Computed values

DFT-r2SCAN run on Ru6ZnSi (P4/mmm, no. 123) finished: density = 10.89 g/cm³, mean distance to the nearest neighbour = 2.615 Å, lattice constant a = 3.699 Å, lattice constant c = 7.796 Å, mean distance from the Ru site to its first shell of neighbours = 2.776 Å
DFT-PBEsol run on B3As2Sb (P3m1, no. 156) finished: lowest optical phonon at the zone centre (negative if imaginary) = 98.32 cm⁻¹, mean lattice thermal conductivity at 300 K = 322.2 W/(m K), lattice thermal conductivity across the c axis at 300 K = 394.3 W/(m K), lattice thermal conductivity along the c axis at 300 K = 178.1 W/(m K), mean lattice thermal conductivity at 300 K with a single isotope of each element = 384.2 W/(m K)
PET-OMAD-S (machine-learned potential) run on MgPb3S2Se2 (Pmm2, no. 25) finished: energy of formation = -0.7 eV per atom
DFT-r2SCAN run on W2InGaO8 (Imm2, no. 44), under 1.5 GPa finished: lattice constant a = 6.574 Å, lattice constant b = 6.578 Å, lattice constant c = 6.241 Å, density = 8.369 g/cm³, mean distance to the nearest neighbour = 1.957 Å, shortest distance from O to its first shell of neighbours = 1.907 Å